Crystal & Case & Functional & Remark & Increase in s-electron count within the atomic sphere relative to the same atom without the defect \\
\hline
amorphous In-Ga-Zn-O (In:Ga:Zn = 3:2:1) & In atom (with a share of the trapped electrons; neighbours O at 2.18, 2.21, 2.23 and 2.32 Å; nearest metal In at 3.19 Å; 1.69 Å from the defect) at an O vacancy (charge 0; the missing O was bonded to 3 In; nearest metals In at 1.7 Å, In at 2.0 Å, In at 2.3 Å, Ga at 3.0 Å and Ga at 3.5 Å) & r2SCAN & a learned potential made the glass & 0.14 \\